CsTiBr3 (cesium titanium bromide) (No. 194) | DFT-PBE | net spin moment 0.3 μB/atom
CdGeSe3 (R3m) | rVV10 | mean atomic volume 24 Å3/atom